Calculated properties

We ran r2SCAN+D3(BJ) on a sheet of Nb2RhS6 in C2/m (1 layer) (remark: doubtful) and found that its electron work function is 6.13 eV.
When monoclinic Hf3Ti2C5 in C2/m, #12 is calculated with DFT (r2SCAN), the cell length a is 5.549 Å, the b is 16.00 Å and the c-axis lattice parameter is 3.204 Å.
We ran SG4 on monoclinic W2V2S2Te5Se in Cm, #8 (remark: doubtful: it includes the strain energy of another functional's geometry) and found that its E_f is -0.41 eV per atom.
We ran DFT (r2SCAN) on P substituting for B in tetragonal LaIr4B4 in P42/n, #86 (1 in 16) and found that its ΔE_sub is 0.49 eV.
We ran DFT (r2SCAN) on hexagonal Sc3Pt2Ga3(10-10) in P-62m, #189 (12.2 Å film) and found that its specific surface energy is 1.63 J m⁻².
We ran MACE-MPA-0 (machine-learned potential) on Hf2NiCu3Ga2 in P3m1 and found that its bulk modulus K is 143 GPa.
When the (11-20) surface of TaNb2WC4 in R3m (7.8 Å film) is calculated with HSEsol, the calculated band-gap energy is 0.00 eV.
We ran DFT (PBEsol) on Mn substituting for Ni in cubic Ni2Zn3Ge in Fd-3m, #227 (1 in 8) and found that its electronic DOS in a window of about ±0.4 eV centered on the Fermi energy is 0.370 states/eV per atom, its electron spin polarization in an energy window around E_F is -1.77 %, its total spin moment per cell is 2.447 μ_B and its maximum atom-resolved spin moment is 1.963 μ_B.
We ran hybrid DFT (HSE06) on B substituting for C in α-Ti3C2Si (1 in 16) and found that its electronic DOS in a window of about ±0.4 eV centered on the Fermi energy is 0.243 states/eV per atom.
We ran DFT (PBEsol) on a neutral Zn vacancy (site 1 of 4) in trigonal Mg3HgZn4Te8 in P3m1, #156 (48-atom cell) (remark: doubtful: the moment doesn't fit the electron count, so bands are partly filled on this k-mesh) and found that its calculated largest eigenvalue gap in the neighborhood of the Fermi level is 0.489 eV and its calculated ε(lowest unoccupied) − ε(highest occupied) is 0.000 eV.
When a neutral I vacancy in Sr2PtI in P21/m (32-atom cell, from the pure elements) is calculated with DFT (r2SCAN), the defect formation energy is 3.61 eV.
We ran PET-OMat-S (machine-learned potential) on the neutral B interstitial in cubic LaPd3S4 in Pm-3n, #223 (32-atom cell, from the pure elements) and found that its defect formation energy is 2.01 eV.